Compound & Symmetry & Case & observed & Functional & Remark & Result \\
\hline
Sn₃SiO₈ & R3̄ & uniaxial strain ∥ [112̄0]: +3%, transverse dimensions constant & - & vdW-DF-cx & doubtful & reciprocal of the direction-averaged inverse hole effective mass 2.121 m_0 \\
TaW2Mo & Pmmm & - & - & DFT-PBEsol & without LO-TO splitting & highest-frequency Γ mode without LO–TO splitting 254 cm^-1 \\
B2 TiRu & Pm-3m & +1.2% uniaxial strain along [110] & - & DFT-r2SCAN & without LO-TO splitting & highest-frequency Γ mode without LO–TO splitting 233 cm^-1 \\
PtZrSSe3 & - & sheet & - & HSE06@PBE & doubtful & electron affinity 4.6 eV \\
MoMn3Zn4 & P4/mmm & - & - & DFT-PBE & - & calculated energy band gap 0.0 eV \\
Co-Pt-Ni-Al compound CoPt₂NiAl₄ & Amm2 & biaxially strained by +4.5% in the (001) plane, cell otherwise fixed & - & BLYP & - & average DOS within approximately ±0.2 eV of the Fermi level 0.536 states/eV per atom \\
Hf-Mn-Al compound HfMn₄Al₈ & I4/mmm & - & - & DFT-PBE & - & cell length a 8.668 angstrom; c-axis lattice parameter 4.886 angstrom; D_calc 5.556 g/cm^3; average nearest-neighbor distance ⟨dNN⟩ 2.552 angstrom; shortest bond length from Al to its first coordination sphere 2.507 angstrom; largest Al–ligand distance in the first coordination shell 3.135 angstrom \\
scandium gallium oxide (ScGaO₃) & R32 & - & - & DFT (LDA) & - & formation energy per atom -3.0 eV/atom \\
GeSi₃ & Imm2 & - & - & DFT-PBEsol & - & largest Ge–ligand distance in the first coordination shell 2.448 angstrom \\
magnesium zinc selenide (MgZnSe₂) & P3m1 & - & - & rSCAN & - & formation energy per atom -1.1 eV/atom \\
lanthanum gallium nitride (LaGa₂N₃) & P3̄m1 & - & - & PET-OMat-S (machine-learned potential) & - & atomic volume 12 Å³/atom \\
rutile GeO₂ & - & - & bulk modulus 257.6 GPa (rutile, ultrasonics) & PET-OMat-S (machine-learned potential) & - & bulk modulus K 199 GPa \\
potassium indium sulfide (KInS₂) & R3̄m & +0.75% isotropic strain within the (0001) plane & - & DFT-PBE & - & CBM effective mass 0.22 m_0 \\
GaInPAs & R3m & +0.5% isotropic strain within the (0001) plane & - & PET-OMat-S (machine-learned potential) & - & atomic volume 25 Å³/atom \\
YSc6AlN8 & C2/m & +1.6% uniaxial strain along [001] & - & DFT-PBE & - & largest Sc–ligand distance in the first coordination shell 2.355 angstrom; ⟨ε⊥⟩ -0.403 % \\
Al₅P₂As₂Sb & Imm2 & - & - & DFT-PBEsol & - & lowest Γ-point phonon frequency excluding acoustic modes (imaginary reported as negative) 58.12 cm^-1 \\